Simulation summary

delta-Pd₂Al₃ in No. 164 by LAK (remark: not checked against measurements) => specific Sharvin conductance, (0001) plane 0.423 ×10¹⁵ S/m², specific Sharvin conductance, (101̄0) plane 0.541 ×10¹⁵ S/m², specific Sharvin conductance, (112̄0) plane 0.533 ×10¹⁵ S/m², specific Sharvin conductance, (101̄1) plane 0.513 ×10¹⁵ S/m², average Sharvin conductance per unit area over all plane orientations 0.505 ×10¹⁵ S/m²
lithium monoboride in No. 194 by r²SCAN (remark: not checked against measurements; the lattice has imaginary phonons at 295 K in one or more functionals) => specific Sharvin conductance, (0001) plane 0.760 ×10¹⁵ S/m², specific Sharvin conductance, (101̄0) plane 0.205 ×10¹⁵ S/m², specific Sharvin conductance, (112̄0) plane 0.209 ×10¹⁵ S/m², specific Sharvin conductance, (101̄1) plane 0.574 ×10¹⁵ S/m², average Sharvin conductance per unit area over all plane orientations 0.427 ×10¹⁵ S/m²
K₆ZnBi₅ in No. 59, at the r2SCAN equilibrium geometry, lattice constants ordered a < c < b by r²SCAN (remark: without dispersion, so weakly bound layers or chains may lie too far apart; its Fermi surface is small, so slight doping could change this greatly) => specific Sharvin conductance, (111) plane 0.0813 ×10¹⁵ S/m²
Lu₄Ni₁₃C₄ in No. 65, r2SCAN-optimized geometry with lattice parameters c < a < b by PBEsol => specific Sharvin conductance, (111) plane 0.290 ×10¹⁵ S/m²